Computed values

r2SCAN predicts that N at the Σ11 (113)[1-10] symmetric tilt grain boundary of fcc Cu (Γ = 1/0.85 atoms/nm²) (remark: not checked against measurements) has a segregation energy of the interstitial solute to the free surface, referenced to an interstitial site in bulk Cu, most favourable site on either fracture surface (negative favours segregation) of -1.18 eV.

r2SCAN gives the Cu(111)/Si-terminated 3C-SiC(111) coincidence interface containing O (one solute atom per 0.72 nm², with SiC strained -1.4% and -1.4% to fit a 13:9 surface-cell match at 13.9° rotation) (remark: not checked against measurements; an idealized interface, with no sites tried inside the SiC; the conductor would break within itself first; includes a transfer of charge that parted faces wouldn't have) a ΔE_FS of an interstitial solute, bulk Cu site to SiC fracture surface (negative if bound) of -4.12 eV.